Computed values

Calculations on a neutral yttrium monovacancy (VY) in AlYN₂ in No. 115 (32-atom supercell) with r²SCAN yield a total spin magnetic moment of the cell of 3 μ_B and a highest spin magnetic moment among all atomic sites of 0.530 μ_B. Calculations on a (110)-oriented surface of V₂Ti in No. 139 (thickness t = 8.6 Å) with r2SCAN+D3(BJ)-ATM yield an E_surf of 2.63 J/m^2. Calculations on a zirconium dopant on a hafnium site (ZrHf) (site 1 of 2) in NbHf₄C₅ in No. 12 (sublattice concentration 1/12) with r²SCAN yield a near-Fermi-level density of states (DOS, window half-width ≈ 0.4 eV) of 0.196 states/eV per atom. Calculations on the neutral oxygen interstitial (Oᵢ) in Zn₁₁NiHf in No. 2 (26-atom supercell, elemental reference states) with r²SCAN yield an energy of formation of -1.57 eV.